DFT results

Calculations on rhombohedral CsInCl$_2$ in R$\bar{3}$m with DFT-LDA yield a m$_e$* of 0.47 mₑ. With GGA-PBEsol, we obtain for orthorhombic HfSiC$_2$ in Pmc2$_1$ (-2.4% biaxial strain in the (001) plane) a cell volume per atom of 12.3 A^3/atom. With TASK, we obtain for tetragonal MgZnSn$_2$As$_4$ in I$\bar{4}$ a directionally averaged hole effective mass (harmonic mean) of 0.215 mₑ. With MS2, we obtain for tetragonal K$_2$Na$_2$SSe in P4mm (remark: doubtful) a directionally averaged hole effective mass (harmonic mean) of 1.549 mₑ. With HSE12s, we obtain for rhombohedral ordered YTe$_{0.5}$Se$_{0.5}$ in R3m a density of states N(E) averaged over approximately E$_F$ ± 0.2 eV of 0.118 states/eV per atom. With MACE-MPA-0 (machine-learned potential), we obtain for tetragonal Sr$_2$BaBN$_3$ in P4/mmm (remark: without LO-TO splitting) a highest phonon wavenumber at q = 0 (without LO–TO splitting) of 1618 cm^-1. With WC, we obtain for tetragonal AgScI$_4$ in I$\bar{4}$ (at 3 GPa) a cell volume per atom of 33.0 A^3/atom. With GGA-PBEsol, we obtain for tetragonal ordered Sn$_{0.5}$Ge$_{0.5}$Te$_2$ in P$\bar{4}$2c a ΔE$_f$ of 0.00 eV/atom. Calculations on tetragonal AlNiP in P4/nmm with r2SCAN meta-GGA yield a cell volume per atom of 13.1 A^3/atom. With M11-L, we obtain for GaAl2P3 in Immm a density of states N(E) averaged over approximately E$_F$ ± 0.2 eV of 0.465 states/eV per atom. With GGA-PBEsol, we obtain for MoWS6 in P4/n (remark: doubtful: it relaxed to a cell whose proportions differ from the given one's by over 8%) a lowest optical-branch frequency at the BZ center (negative for an imaginary mode) of 20.41 cm^-1, an average high-frequency dielectric constant of 10.54 and a long-wavelength index of refraction (isotropic average) of 3.247. With r2SCAN meta-GGA, we obtain for tetragonal cadmium orthogermanate (Cd$_2$GeO$_4$) in I$\bar{4}$2m a static dielectric constant of 7.9.